{"formula": "bare amorphous HfO2", "case": "reaction Ru(tmm)(CO)3 → Ru(tmm)(CO)2* + CO (Ru(tmm)(CO)3 = tricarbonyl(trimethylenemethane)ruthenium), 1.19 nm² cell", "xc": "rev-vdW-DF2//r2SCAN+rVV10", "remark": "not checked against measurements; one patch of a glass that a learned potential made", "reaction energy to the adsorbed products, relative to the separated reactants [eV]": -0.18, "reaction energy from the separated reactants to the separated products [eV]": 0.04}
{"formula": "amorphous SiO2 with 4.1 OH per 100 Å² of surface", "case": "reaction O-H* + ZrCp(NMe2)3 → O-Zr(C5H5)(NMe2)2* + HNMe2 (ZrCp(NMe2)3 = (cyclopentadienyl)tris(dimethylamido)zirconium) at a full inhibitor layer of (dimethylamino)trimethylsilane (bound by SiMe3(NMe2) + H* → SiC3H9* + C2H7N; 2.8 per nm²), less one molecule per cell,, surface cell area 1.45 nm²", "xc": "rev-vdW-DF2//r2SCAN+rVV10", "remark": "not checked against measurements; an unconfirmed saddle; one patch of a glass that a learned potential made; the slab has a lower form", "transition-state energy relative to the separated reactants [eV]": -0.47, "barrier height measured from the adsorbed state [eV]": 0.23}
{"formula": "clean (100) surface of copper", "case": "reaction HfCp(NMe2)3 → Hf(NMe2)3* + C5H5* (HfCp(NMe2)3 = (cyclopentadienyl)tris(dimethylamido)hafnium), surface cell area 1.01 nm²", "xc": "RPBE//r2SCAN+rVV10", "remark": "r2SCAN+rVV10 missed its lab check on barriers; a higher saddle may lie on the way", "transition-state energy relative to the separated reactants [eV]": 2.40}
{"formula": "clean (0001) surface of ruthenium", "case": "reaction [C9H15N2]* + HfCl4 → Cl* + [C9H15N2]HfCl3* at a full inhibitor layer of 1,3-diisopropylimidazol-2-ylidene (bound by IiPr → C9H15N2* + ½ H2; 1.9 per nm²), surface cell area 1.57 nm²", "xc": "rev-vdW-DF2//r2SCAN+rVV10", "remark": "not checked against measurements", "transition-state energy relative to the separated reactants [eV]": 1.66, "barrier height measured from the adsorbed state [eV]": 2.08, "reaction energy to the adsorbed products, relative to the separated reactants [eV]": 0.10}
{"formula": "bare TiN(100) surface", "case": "dicarbonyl(cyclopentadienyl)(ethyl)ruthenium adsorbed on a full inhibitor layer of aniline (bound by aniline → C6H6N* + ½ H2; 4.5 per nm²), less one molecule per cell,, surface cell area 1.78 nm²", "xc": "optB88-vdW//r2SCAN+rVV10", "remark": "not checked against measurements", "adsorption energy for molecular (undissociated) adsorption, negative if favourable [eV]": -1.00}
{"formula": "bare W(110)", "case": "reaction Al(iBu)3 → Al(iBu)2* + iBu* (Al(iBu)3 = triisobutylaluminium) at a full inhibitor layer of (dimethylamino)trimethylsilane (bound by SiMe3(NMe2) → SiC5H14N* + ½ H2; 2.0 per nm²), 1.48 nm² cell", "xc": "rev-vdW-DF2//r2SCAN+rVV10", "remark": "not checked against measurements; from a constrained structure, not a true saddle; the inhibitors move aside, over an unknown barrier", "transition-state energy relative to the separated reactants [eV]": 1.02, "barrier height measured from the adsorbed state [eV]": 1.75, "change in transition-state energy on inhibition, inhibited minus uninhibited, most favourable site on each surface [eV]": 3.61}